When TaLaSrBaO₆ in #8 is calculated with optB88-vdW (remark: doubtful: the cell and its end members may not have kept one structure), the ΔE_mix vs. C2/m Ba₂LaTaO₆ and C2/m Sr₂LaTaO₆ is 5.768 meV/atom.